HSE06 gives Sr2CdGe2OS6 [P-421m] a density of 3.632 g/cm³, a mean distance to the nearest neighbour of 2.243 Å, a lattice constant a of 9.686 Å, a lattice constant c of 6.250 Å and a mean distance from Cd to its 4 nearest neighbours of 2.513 Å. When it is measured, the density is 3.76 g/cm³ (tetragonal, X-ray density) and a = 9.592 Å (tetragonal).
r2SCAN gives tetragonal Ag$_{12}$Sn$_2$BiSb [I4/mmm, tetragonal] a density of 9.992 g/cm³, a mean distance to the nearest neighbour of 2.969 Å, a lattice constant a of 6.084 Å, a lattice constant c of 16.72 Å, a mean distance from Sb to its 12 nearest neighbours of 3.023 Å and a mean distance from Bi to its 12 nearest neighbours of 3.054 Å.
r²SCAN+rVV10 predicts that monoclinic W$_4$Te$_5$S$_3$ [Cm, monoclinic] has a density of 8.854 g/cm³, a mean distance to the nearest neighbour of 2.535 Å, a lattice constant a of 28.22 Å, a lattice constant b of 3.392 Å, a lattice constant c of 5.827 Å and a β of the conventional cell of 98.85 °.
r2SCAN predicts that orthorhombic Fe$_4$RuCoAl$_6$ [Cmmm, orthorhombic] has a density of 6.233 g/cm³, a mean distance to the nearest neighbour of 2.444 Å, a lattice constant a of 4.062 Å, a lattice constant b of 12.09 Å, a lattice constant c of 5.918 Å and a mean distance from Fe to its 8 nearest neighbours of 2.513 Å.
PBEsol gives monoclinic Sr$_2$CuPd [Cm, monoclinic] a density of 4.632 g/cm³, a mean distance to the nearest neighbour of 2.827 Å, a mean distance from Cu to its 3 nearest neighbours of 2.507 Å and a mean distance from Pd to its 3 nearest neighbours of 2.507 Å.
HSE06 gives tetragonal CaMgAgInSe$_4$ [I$\bar{4}$, tetragonal] a density of 4.253 g/cm³, a mean distance to the nearest neighbour of 2.625 Å, a lattice constant a of 6.308 Å, a lattice constant c of 11.83 Å, a mean distance from Mg to its 4 nearest neighbours of 2.570 Å and a mean distance from Ca to its 4 nearest neighbours of 2.835 Å.
r2SCAN gives orthorhombic CsYLuBr$_7$ [Amm2, orthorhombic] a density of 4.454 g/cm³, a mean distance to the nearest neighbour of 2.923 Å, a lattice constant a of 5.545 Å, a lattice constant b of 8.906 Å, a lattice constant c of 14.44 Å and a mean distance from Y to its 7 nearest neighbours of 2.862 Å.
r2SCAN predicts that monoclinic Sc$_4$Ga$_2$Ge$_3$O$_{15}$ [Cc, monoclinic] has a density of 4.432 g/cm³, a mean distance to the nearest neighbour of 1.850 Å, a lattice constant a of 10.78 Å, a lattice constant b of 10.26 Å, a lattice constant c of 10.55 Å and a β of the conventional cell of 93.22 °.
r2SCAN gives ZnCd5O6 [P31m] a density of 6.490 g/cm³, a mean distance to the nearest neighbour of 2.098 Å, a lattice constant a of 6.177 Å, a lattice constant c of 5.601 Å, a mean distance from Zn to its 4 nearest neighbours of 1.979 Å and a mean distance from Cd to its 4 nearest neighbours of 2.197 Å.
PBEsol gives LaAl2SnSi [Cmcm] a density of 5.222 g/cm³, a mean distance to the nearest neighbour of 2.740 Å, a lattice constant a of 6.149 Å, a lattice constant b of 11.71 Å, a lattice constant c of 6.000 Å and a mean distance from Si to its 5 nearest neighbours of 2.591 Å.
r2SCAN predicts that cubic Zr$_4$Ir$_4$Cu$_4$Al$_3$Ga [P$\bar{4}$3m, cubic] has a density of 10.28 g/cm³, a mean distance to the nearest neighbour of 2.713 Å, a lattice constant a of 6.288 Å, a mean distance from Al to its 8 nearest neighbours of 2.718 Å and a mean distance from Ga to its 8 nearest neighbours of 2.738 Å.
r2SCAN predicts that cubic Ag$_{12}$InAu$_3$ [Im$\bar{3}$m, cubic] has a density of 11.80 g/cm³, a mean distance to the nearest neighbour of 2.906 Å, a lattice constant a of 8.257 Å, a mean distance from In to its 12 nearest neighbours of 2.934 Å and a mean distance from Au to its 12 nearest neighbours of 2.914 Å.
r2SCAN gives orthorhombic Ti$_2$CoNiSi$_2$ [Pmc2$_1$, orthorhombic] a density of 5.792 g/cm³, a mean distance to the nearest neighbour of 2.378 Å, a lattice constant a of 3.648 Å, a lattice constant b of 6.919 Å, a lattice constant c of 6.124 Å and a mean distance from Co to its 4 nearest neighbours of 2.287 Å.
r2SCAN predicts that monoclinic Y$_2$Ni$_2$AlGa$_3$ [Cm, monoclinic] has a density of 6.381 g/cm³, a mean distance to the nearest neighbour of 2.550 Å, a lattice constant a of 10.24 Å, a lattice constant b of 4.040 Å, a lattice constant c of 6.683 Å and a β of the conventional cell of 90.54 °.
r2SCAN predicts that orthorhombic Nb$_2$VIr$_5$ [Amm2, orthorhombic] has a density of 16.70 g/cm³, a mean distance to the nearest neighbour of 2.717 Å, a lattice constant a of 4.465 Å, a lattice constant b of 5.573 Å, a lattice constant c of 9.573 Å and a mean distance from V to its 12 nearest neighbours of 2.761 Å.
r2SCAN predicts that tetragonal Cu$_2$In$_5$GaP$_4$S$_4$ [I$\bar{4}$2m, tetragonal] has a density of 4.672 g/cm³, a mean distance to the nearest neighbour of 2.401 Å, a lattice constant a of 5.704 Å, a lattice constant c of 22.35 Å, a mean distance from In to its 4 nearest neighbours of 2.523 Å and a mean distance from Ga to its 4 nearest neighbours of 2.373 Å.